Calculated properties

isolated neutral Ne–Zr atom pair, lowest electronic state found, relative to the separated-atom limit by scalar-relativistic r²SCAN (remark: not checked against measurements) → E_int at R = 0.2 Å 7645.8 eV, E_int at R = 0.25 Å 4785.9 eV, E_int at R = 0.3 Å 3126.8 eV, E_int at R = 0.35 Å 2129.7 eV, E_int at R = 0.4 Å 1509.5 eV, E_int at R = 0.45 Å 1106.9 eV
amorphous In-Zn mixed oxide with a molar In-to-Zn ratio of 1:3, O atom (neighbours Zn at 1.98 Å (which has 4 O), Zn at 1.99 Å (4 O), Zn at 2.06 Å (3 O), In at 2.10 Å (5 O); 2.74 Å from the defect) at an O vacancy (charge 0; the missing O was bonded to 2 In and 2 Zn; nearest metals Zn at 1.6 Å, Zn at 1.8 Å, In at 1.9 Å, In at 2.8 Å and Zn at 2.9 Å) by r²SCAN with a full core hole (remark: such values missed their lab check; a learned potential made the glass) → O K-edge absorption onset shift relative to the same atom without the defect -0.23 eV, O K-edge XANES centroid shift (same atom, with defect minus without) -0.06 eV
gas-phase reaction GaF3(NH3) → GaF3 + NH3 by ωB97M(2)//PBE0-D3(BJ) (remark: this method missed its lab check) → bond dissociation enthalpy at 298 K 151.8 kJ mol⁻¹
phosphosilicate glass with one P to eight Si (modelled as Si32P4O74), reaction P-O + H2O → P-OH + H-O of one molecule with one P-O bond, at one 1.59 Å bond picked as typical, with the attacked P bonded to 4 O, and the leaving O to 2 P at an angle of 133° to the bond by PBE0-D3(BJ) on r²SCAN+rVV10 geometries (remark: the glass is a bond-switching model) → calculated E_g (Γ point, unreacted cell without the molecule) 7.79 eV, calculated band gap E_g of the simulation cell (Γ point, pre-reactive complex) 7.53 eV, calculated Γ-point electronic gap of the cell in the reaction's final state 7.77 eV
gaseous ZnCl2(C2H4), name: dichloro(ethylene)zinc by r²SCAN-D4//ωB97X-D3(BJ) (remark: not checked against measurements; DFT may falsely share the charge between the ion's pieces) → adiabatic IE to a weakly bound cationic complex of fragments 9.64 eV
cubic aluminium (Al) (Fm-3m, cubic), iridium replacing aluminum at the intrinsic stacking fault on the (111) plane by RPBE on rescaled r²SCAN geometries (VASP) (remark: not checked against measurements; a relaxation didn't converge; the reference site may not be converged) → segregation energy at the site closest to the fault plane (negative = bound) 0.095 eV, ΔE_seg (most favorable site near the fault, negative = segregation favored) -0.085 eV
reaction Ti(cyclo[CCHCHCHCH])(CH3)2(Cp)* → Ti(CH3)2(Cp)* + cyclo[CCHCHCHCH]* on Al-terminated Al3Ti(110) by RPBE//rev-vdW-DF2 (remark: this method puts whole depositions too far uphill) → ΔE_rxn (species adsorbed separately) 0.21 eV
gaseous IrCp(C2H4), name: (cyclopentadienyl)(ethylene)iridium by ωB97M-V//ωB97X-D3(BJ) → E(cation, optimized) − E(cation, neutral geometry) -0.35 eV, change in anion energy upon geometry optimization from the neutral structure -0.24 eV
cubic Sc2O3 (Ia-3), N on O's site, in its lowest form at each charge by DD-r²SCAN (remark: not checked against measurements) → relaxation volume ΔV_rel of the 0 charge state 2.4 Å³
Cl atom elimination from SeCl₄ upon gas-phase electron capture to leave the SeCl₃⁻ anion by B2GP-PLYP-D3(BJ)//ωB97X-D3(BJ) (remark: not checked against measurements) → thermodynamic energy threshold E_thr at 0 K -2.13 eV
wurtzite AlN with an In cation site fraction of 25% and every dopant column along c fully occupied, Al₃₆In₁₂N₄₈ periodic cell, no epitaxial constraint, relaxed lattice by HSE06 hybrid DFT (remark: the same calculation in r2SCAN+rVV10 missed its lab check) → ε_∞,⊥ 4.64, out-of-plane optical dielectric constant (parallel to c) 4.82
gas-phase reaction SiH3Cl → SiH3 + Cl by PBE0-D3(BJ) → bond dissociation enthalpy at 298 K 444.8 kJ mol⁻¹, entropy of reaction at 298 K and 1 bar 131 J/(mol K)
benzene adsorbed on diamond(100)-(2×1), with one H on each dimer atom, adsorbed as the whole molecule, 0.99 per square nanometre by ωB97M-V//r²SCAN+rVV10 (remark: not checked against measurements) → energy of adsorption, negative when adsorption is favorable -0.49 eV
monoclinic hafnium(IV) oxide (P2₁/c, monoclinic), C substitutional on O (CO), O sublattice position coordinated by 3 Hf atoms, mean separation 2.08 Å, total spin magnetization 0 μB (charge state +4), 1 μB (charge state +3), metastable state of the +4 defect by DD-r²SCAN + one-dimensional multiphonon theory with HSE06 coupling (remark: it has rearranged away from the named sites; from an extrapolated curve; other routes probably dominate; such values missed their lab check badly, and real capture can be far faster) → direct multiphonon-emission cross section for conduction-band electron capture at room temperature, q = +4 4.1e-24 cm²
gas-phase ion-pair formation e⁻ + Rh(Me-amd)(CO) → Rh(Me-amd)⁻ + CO⁺ + e⁻, Me-amd: N,N'-dimethylacetamidinato by B2GP-PLYP-D3(BJ)//ωB97X-D3(BJ) (remark: not checked against measurements; a ground state's spin is unsure) → thermodynamic energy threshold E_thr at 0 K 16.39 eV
wurtzite AlN (P63mc), Ge on N's site, charge +1, spin 1, about Cs symmetry, nucleus: N with 4 Al at 1.88 to 1.91 Å, 3.24 Å from the atom with the most spin by r²SCAN on HSE06 geometries (remark: in a test radical the isotropic part was over 25% off the all-electron value) → a_iso(¹⁴N) 5.17 MHz, dipolar hyperfine coupling T of ¹⁴N (A∥ = A_iso + 2T) 1.38 MHz
one Pd atom filling a single Si vacancy 2.5 Å beneath the Ni/Si-terminated (111) facet of NiSi, b < a < c setting by rev-vdW-DF2 (remark: this method missed its lab check on pure metals) → substitution energy of Pd for Si relative to bulk Pd and bulk Si 1.15 eV, E_segr from a like site at 4.9 Å depth to this site (negative if exothermic) -0.18 eV
reaction Ta(CH3C(CH2)(CH3)N)(N(CH3)2)3* → Ta(N(CH3)2)3* + CH3C(CH2)(CH3)N* on Al-terminated Al3Ta(110) by r²SCAN+rVV10//rev-vdW-DF2 (remark: this method puts whole depositions too far uphill) → ΔE_rxn (species adsorbed separately) 0.67 eV
180° domain wall on (010) in polar orthorhombic (Pca21) Hf₀.₅₀₀Zr₀.₅₀₀O₂, same tetragonal pattern on both sides, polar layers in registry, one random alloy configuration, 216-site supercell by r²SCAN on r²SCAN+rVV10 geometries (remark: not checked against measurements) → domain wall energy 344 mJ/m², mean barrier for the wall to move one step, held flat (with oxygen staying in its cation tetrahedron) 45 mJ/m²
pristine Co(0001), surface Co atom (bonded to H and 9 Co, and to C of the adsorbate; 0.1 Å above the adsorbate-free surface's top heavy atom) beside reacted Pt(MeCp)Me3 (split into C7H10Pt (on Co) and 2 × CH3 (on Co)), surface concentration Γ = 1.19 nm⁻² by r²SCAN+rVV10 (remark: other products may be lower) → bond distance R(Co–H) 1.84 Å, shortest Co–Co bond length 2.41 Å, maximum Co–Co bond length 2.51 Å, interatomic distance of the Co-C bond (substrate to adsorbate) 2.23 Å
cubic nickel monoaluminide (NiAl) (Pm-3m, cubic), Na diffusion by exchange with a vacancy, occupying the Al lattice site, associated with a missing Al atom by r2SCAN meta-GGA → QTAIM (Bader) net atomic charge of Na at the saddle point 0.74 e, magnetic moment of Na at the transition state 0.0 Bohr magnetons, V_rel (saddle point) 5.7 Å³, d_min(Na-Ni) at the TS 2.54 Å, d_min(Na-Al) at the TS 2.83 Å
amorphous InGaZnO₄ film surface with an areal OH density of 6.9/nm², HfCl4 adsorbed on a full inhibitor layer of (dimethylamino)trimethylsilane (bound by SiMe3(NMe2) + H* → SiC3H9* + C2H7N; 3.4 per nm²), less one molecule per cell,, surface cell area 1.16 nm² by transition-state theory on ωB97M-V//r²SCAN+rVV10 (remark: not checked against measurements; it binds more strongly between the inhibitors; one patch of a glass that a learned potential made; the slab has a lower form; with estimated vibrations) → Arrhenius activation energy for molecular desorption (250 °C) 0.45 eV, log10 k_des (k_des in s⁻¹) for desorption of the intact molecule at 150 °C 11.1, log10 k_des (k_des in s⁻¹) for desorption of the intact molecule at 250 °C 12.1, log10 k_des (k_des in s⁻¹) for desorption of the intact molecule at 350 °C 12.8
B substituting for one Ti atom at a depth of 4.2 Å in Al-terminated γ-TiAl(110), indexed on the four-atom unit cell by r²SCAN+rVV10 on rescaled rev-vdW-DF2 geometries (remark: the same calculation in rev-vdW-DF2 missed its lab check on pure metals; the slab may have a lower magnetic state) → substitution energy E_sub with BH₃ gas minus 3/2 H₂ as the B reservoir and solid Ti as the Ti reservoir 0.89 eV
gaseous TaCl4(OEt), name: tetrachloro(ethoxo)tantalum by binary-encounter-Bethe (BEB) theory on Hartree-Fock orbitals with an ωB97M-V threshold (remark: not checked against measurements; Hartree-Fock's electronic state may differ from DFT's) → maximum of the total ionization cross section σ_ion(E) for electron collisions 21.7 Å², electron impact energy at maximum σ_ion 76 eV